P21/c monoclinic phase of ZrO2 with Ga dopants on 3.12% of cation sites and V co-dopants on 3.12%, fully relaxed, single Zr30GaVO64 SQS | HSE06 on r2SCAN+rVV10 geometries (remark: not checked against measurements) | calculated bandgap (counting any defect levels) 3.2 eV
amorphous indium-zinc oxide (1:1 In:Zn), O atom (bonded to 2 In and 2 Zn; 3.63 Å from the defect) at an O vacancy (charge 0; the missing O was bonded to 3 In and 1 Zn; nearest metals Zn at 1.6 Å, In at 2.0 Å, In at 2.0 Å, In at 2.9 Å and In at 3.1 Å) | DFT-r2SCAN (remark: not checked against measurements; a learned potential made the glass; with the core hole its sign may differ) | O 1s binding energy shift without final-state effects, relative to the O average in the defect-free film 0.36 eV | O 1s binding energy shift in the initial-state approximation, relative to the same atom without the defect 0.03 eV